Crystal, Symmetry, Theory, Result
monoclinic La2ZnGe2, "C2/m, No. 12", r2SCAN, magnetic moment 0.10 μ_B/atom
orthorhombic Pd4CuGa, "Cmmm, No. 65", r2SCAN, reflectance at 450 nm 52 %; reflectance at 550 nm 58 %; reflectance at 633 nm 64 %; reflectance at 650 nm 65 %
monoclinic BaCuPuSe4, "P2_1/m, No. 11", r²SCAN+rVV10, μ_0M_s 0.29 T; DOS spin polarization at EF 75 %
hexagonal LuCuIn, "P-62m, No. 189", r2SCAN, "unscreened Drude plasma energy 4.14 eV; minimum principal-axis bare plasma energy ħω_p,min 2.71 eV; lowest plasmon energy 13.60 eV; −ε′/ε″ (633 nm) 0.24; solar absorptivity of the opaque material 41 %; visible transmittance T_vis at a film thickness of 10 nm 25 %"
orthorhombic Sm2Ni3Si5, "Ibam, No. 72", r2SCAN, interband contribution to ε2 at 0.5 eV 65; interband contribution to ε2 at 0.75 eV 44; interband contribution to ε2 at 1 eV 38; interband contribution to ε2 at 1.25 eV 28; interband contribution to ε2 at 1.5 eV 21; interband contribution to ε2 at 2 eV 18
triclinic Y12SnSi4S28, "P1, No. 1", r²SCAN shifted to the HSE06 gap, "calculated absorption edge offset above Eg 0.18 eV; E_onset (direct absorption, α = 10/μm) 3.74 eV; direct-transition absorption coefficient α(589 nm) 0.00 per μm; ideal solar cell efficiency for a 0.5 μm thick absorber with direct absorption only 7.2 %"
hexagonal Ti6BAs2, "P-62m, No. 189", r2SCAN, real part of the dielectric constant at a wavelength of 633 nm -3.0; imaginary relative permittivity (2nk) at 633 nm 24
orthorhombic SrAg2Au3, "Cmcm, No. 63", r2SCAN, interband contribution to ε2 at 3 eV 5.9; interband contribution to ε2 at 5 eV 4.6
Ca5VO6, C2/m, r²SCAN+U, Néel transition temperature 6.4 K; T_ord (mean field) 13 K; paramagnetic Curie temperature θp -37 K; magnon bandwidth 3.3 meV; maximum magnon velocity v_max 1.8 km s⁻¹
tetragonal Hf4RhAl, "I422, No. 97", r2SCAN, "unscreened Drude plasma energy 2.95 eV; minimum principal-axis bare plasma energy ħω_p,min 1.68 eV; lowest plasmon energy 16.41 eV; −ε′/ε″ (633 nm) 0.47; solar absorptivity of the opaque material 36 %; visible transmittance T_vis at a film thickness of 10 nm 29 %"
monoclinic HfAgZn11, "C2/m, No. 12", r2SCAN, E_form -0.09 eV atom⁻¹
monoclinic Mg2RhAu6, "C2/m, No. 12", r2SCAN, "unscreened Drude plasma energy 5.73 eV; minimum principal-axis bare plasma energy ħω_p,min 5.12 eV; −ε′/ε″ (633 nm) 0.42; solar absorptivity of the opaque material 34 %; visible transmittance T_vis at a film thickness of 10 nm 25 %; hyperbolic window width 0.00 eV"
tetragonal La2Ni4AuSb3, "P-4m2, No. 115", r2SCAN, E_form -0.70 eV atom⁻¹
monoclinic PaGeO4Cl, "C2/m, No. 12", r2SCAN, electric field gradient (EFG) Vzz at chlorine nuclei 5.62 ×10²¹ V/m²; EFG asymmetry parameter η at the Cl site 0.86; absolute value of the nuclear quadrupole coupling constant of chlorine 11.1 MHz; frequency of the uppermost Cl NQR line 6.20 MHz
rhombohedral Zr3Fe8Zn, "R3m, No. 160", r2SCAN, modulus of rigidity 67.3 GPa; elastic modulus 172 GPa; Poisson coefficient 0.28; crystallographic density Dx 7.60 g/cm^3; bulk modulus (K) 129 GPa; A^U 0.43
Pb2ZrTiO6, Cc, r2SCAN, valence-band separation Ev1 − Ev2 0.01 eV
Rb4CuPu3O12, P1, r²SCAN+U, electric field gradient (EFG) Vzz at copper nuclei -9.35 ×10²¹ V/m²; EFG asymmetry parameter η at the Cu site 0.03; absolute value of the nuclear quadrupole coupling constant of copper 49.8 MHz; frequency of the uppermost Cu NQR line 24.9 MHz
triclinic C10H18BF3NO3PS, "P-1, No. 2", r²SCAN+rVV10, average Bader charge of C -0.06 e; average Bader charge of H 0.07 e; average Bader charge of B 1.85 e; average Bader charge of P 1.72 e; average Bader charge of O -1.40 e; average Bader charge of N -1.58 e
orthorhombic Mg5Au6In, "Immm, No. 71", r2SCAN, interband contribution to ε2 at 3 eV 3.4; interband contribution to ε2 at 5 eV 3.0
Y5Cu2Bi, I4/mcm, r2SCAN, reflectance trough wavelength 440 nm; reflectance R(λ_dip) 34 %
hexagonal WNiP2, "P6_3/mmc, No. 194", r2SCAN, "unscreened Drude plasma energy 3.49 eV; minimum principal-axis bare plasma energy ħω_p,min 3.41 eV; lowest plasmon energy 22.41 eV; solar absorptivity of the opaque material 50 %; visible transmittance T_vis at a film thickness of 10 nm 25 %; hyperbolic window width 0.00 eV"
erbium gallium garnet (Er3Ga5O12), -, r2SCAN, nearest-neighbour Ga–O distance 1.84 Å; nearest-neighbour Er–O distance 2.32 Å
tetragonal Sr2Cu4AuSb3, "P-4m2, No. 115", r2SCAN, calculated energy band gap 0.00 eV
CsIn2PuBr6, P1, r²SCAN+rVV10, calculated smallest direct gap 1.02 eV; calculated band gap in the presence of spin-orbit coupling 0.87 eV